Computed values

A Zn atom (bonded to 4 O; 3.88 Å from the defect) at interstitial H (charge +1; as a hydroxyl; nearest metals Zn at 2.2 Å, Ga at 2.4 Å, In at 2.7 Å, Ga at 2.8 Å and In at 2.9 Å) in amorphous InGaZnO4 was studied in r²SCAN (remark: such values missed their lab check; a learned potential made the glass), where its ⁶⁷Zn quadrupolar coupling constant C_Q equals -18.3 MHz and its quadrupole asymmetry parameter η equals 0.83.
Within LAK on r²SCAN geometries, a Zn atom (neighbours O at 1.94, 1.96 and 2.24 Å; H at 1.59 Å; nearest metal Ga at 2.91 Å; 1.59 Å from the defect) at interstitial H (charge -1; as H on metal; nearest metals Zn at 1.6 Å, Ga at 1.8 Å, In at 3.1 Å, Ga at 3.2 Å and Ga at 3.2 Å) in amorphous In-Ga-Zn oxide (In:Ga:Zn = 1:2:1) (remark: such values missed their lab check; a learned potential made the glass; usually not the lowest form at this charge) is found to have a ⁶⁷Zn quadrupolar coupling constant C_Q of 36.8 MHz and a quadrupole asymmetry parameter η of 0.28.